[PET-OMat-S (machine-learned potential)] PbO (lead(II) oxide), freestanding sheet, ε = +2% along the shortest lattice translation, zero transverse strain: strain energy per atom = 1.631 meV per atom, uniaxial membrane stress (negative in compression) = 0.606 N/m
[r²SCAN] Al4NPAs2 (space group Cm), under biaxial strain of +3% in the (001) plane: strain energy per atom = 15.87 meV per atom, half-trace of the in-plane stress tensor (compression negative) = 4.481 GPa
[GGA-PBE] Mg2Cd2Zn3O7 (space group R3m), biaxially strained by +2.4% in the (0001) plane, cell otherwise fixed: strain energy per atom = 10.64 meV per atom, half-trace of the in-plane stress tensor (compression negative) = 5.232 GPa
[PBE+SOC] rock-salt sodium bromide, under biaxial strain of +1.5% in the (111) plane: strain energy per atom = 1.345 meV per atom, half-trace of the in-plane stress tensor (compression negative) = 0.512 GPa
[CHGNet 0.3.0 (machine-learned potential)] GaI3O9 (space group P63), biaxially strained by +3.6% in the (0001) plane, cell otherwise fixed: strain energy per atom = 4.453 meV per atom, half-trace of the in-plane stress tensor (compression negative) = 1.345 GPa
[PET-OMat-S (machine-learned potential)] rutile VO2 (space group P42/mnm), -1.5% uniaxial strain along [001] (remark: doubtful: it relaxed to a cell whose proportions differ from the given one's by over 8%): strain energy per atom = 1.878 meV per atom, σ_uniaxial (tensile > 0) = -3.659 GPa
[MACE-MPA-0 (machine-learned potential)] Sn2GeSiO8 (space group Pm), +1.5% biaxial strain in the (001) plane, other dimensions held: strain energy per atom = 6.834 meV per atom, half-trace of the in-plane stress tensor (compression negative) = 6.628 GPa
[LDA] FeSi-type RhSn, -0.5% [110] uniaxial strain: strain energy per atom = 0.252 meV per atom, σ_uniaxial (tensile > 0) = -0.895 GPa
[MACE-MPA-0 (machine-learned potential)] ordered Li3Cd0.5Zn0.5 (space group R-3m), biaxially strained by -3.6% in the (0001) plane, cell otherwise fixed: strain energy per atom = 7.525 meV per atom, half-trace of the in-plane stress tensor (compression negative) = -2.025 GPa
[GGA-PBEsol] ordered Cs0.5Rb0.5BiF4 (space group P2/m), under biaxial strain of -0.5% in the (010) plane: strain energy per atom = 0.229 meV per atom, half-trace of the in-plane stress tensor (compression negative) = -0.361 GPa
[Vashishta (force field)] 4H-SiC (space group P63mc), -1% biaxial strain in the (10-10) plane: strain energy per atom = 2.790 meV per atom, half-trace of the in-plane stress tensor (compression negative) = -4.347 GPa
[LDA] ZnTe (zinc telluride), under biaxial strain of +2% in the (111) plane: strain energy per atom = 6.773 meV per atom, half-trace of the in-plane stress tensor (compression negative) = 2.186 GPa
[CHGNet 0.3.0+D3(BJ) (machine-learned potential)] GeSiN2O (space group Cm), -1.5% [010] uniaxial strain: strain energy per atom = 1.243 meV per atom, σ_uniaxial (tensile > 0) = -2.210 GPa
[PET-OMat-S (machine-learned potential)] A7 antimony, under biaxial strain of -1.2% in the (0001) plane: strain energy per atom = 2.150 meV per atom, half-trace of the in-plane stress tensor (compression negative) = -0.881 GPa
[r²SCAN+rVV10] VFeP2S6 (space group C2), under biaxial strain of +2% in the (001) plane (remark: doubtful: it includes the strain energy of another functional's geometry): strain energy per atom = 12.62 meV per atom
[PET-OMat-S (machine-learned potential)] CuAu-I ordered GaInAs2 (space group P-4m2), +1% biaxial strain in the (001) plane: strain energy per atom = 1.325 meV per atom, half-trace of the in-plane stress tensor (compression negative) = 0.786 GPa
[PET-OMat-S (machine-learned potential)] Nb2WCrN4 (space group Amm2), biaxially strained by +2% in the (001) plane, cell otherwise fixed: strain energy per atom = 18.43 meV per atom, half-trace of the in-plane stress tensor (compression negative) = 13.65 GPa
[EAM (force field)] Ta3WMo2 (space group Amm2), -2.25% uniaxial strain along [010]: strain energy per atom = 6.973 meV per atom, σ_uniaxial (tensile > 0) = -5.851 GPa
[PBE+D3(BJ)] CaMgCl4 (space group C2/m), +2% uniaxial strain along [010]: strain energy per atom = 1.450 meV per atom, σ_uniaxial (tensile > 0) = 0.926 GPa
[LDA+U] ordered Zr0.25Ti0.75O2 (space group C222), under biaxial strain of +3% in the (010) plane: strain energy per atom = 21.49 meV per atom, half-trace of the in-plane stress tensor (compression negative) = 9.528 GPa
[GGA-PBE] rock-salt lead telluride (space group Fm-3m), +1% [001] uniaxial strain: strain energy per atom = 1.093 meV per atom, σ_uniaxial (tensile > 0) = 0.983 GPa
[SevenNet-l3i5 (machine-learned potential)] TiTaW (space group Imma), -3.6% axial strain along [001] at fixed cross-section: strain energy per atom = 18.17 meV per atom, σ_uniaxial (tensile > 0) = -9.865 GPa
[MACE-MPA-0 (machine-learned potential)] HfNi2Sb (space group P63/mmc), under biaxial strain of +3% in the (11-20) plane: strain energy per atom = 16.61 meV per atom, half-trace of the in-plane stress tensor (compression negative) = 5.004 GPa
[PET-OMat-S (machine-learned potential)] ordered Ge1.5Si1.5N4 (space group Pm), under biaxial strain of +0.75% in the (100) plane: strain energy per atom = 1.514 meV per atom, half-trace of the in-plane stress tensor (compression negative) = 2.775 GPa
[MACE-MPA-0 (machine-learned potential)] Sc4TiN4P (space group Cm), under biaxial strain of -1.5% in the (100) plane: strain energy per atom = 5.731 meV per atom, half-trace of the in-plane stress tensor (compression negative) = -5.149 GPa
[PET-OMat-S (machine-learned potential)] TaIrSi2 (space group Pmn21), under biaxial strain of +1.5% in the (001) plane: strain energy per atom = 6.419 meV per atom, half-trace of the in-plane stress tensor (compression negative) = 4.611 GPa
[MACE-MPA-0 (machine-learned potential)] Y2Sc2InN5 (space group I4mm), under biaxial strain of +2% in the (001) plane: strain energy per atom = 10.47 meV per atom, half-trace of the in-plane stress tensor (compression negative) = 6.052 GPa
[GGA-PBE] ordered Hf0.75Zr0.25O2 (space group P-4m2), under biaxial strain of -2.4% in the (001) plane: strain energy per atom = 24.19 meV per atom, half-trace of the in-plane stress tensor (compression negative) = -14.41 GPa
[PET-OMat-S (machine-learned potential)] SnSi5C6 (space group P3m1), -2% uniaxial strain along [0001]: strain energy per atom = 6.904 meV per atom, σ_uniaxial (tensile > 0) = -9.757 GPa
[GGA-PBE] ordered Mg0.2Cd0.8Te (space group Imm2), biaxially strained by +3.6% in the (010) plane, cell otherwise fixed (remark: doubtful): strain energy per atom = 20.40 meV per atom
[PBE+D3(BJ)] WTiMo2Te8 (space group Pm), biaxially strained by +4.5% in the (010) plane, cell otherwise fixed (remark: doubtful): strain energy per atom = 33.43 meV per atom
[GGA-PBE] α-silicon nitride, +2.4% [11-20] uniaxial strain: strain energy per atom = 5.799 meV per atom, σ_uniaxial (tensile > 0) = 7.684 GPa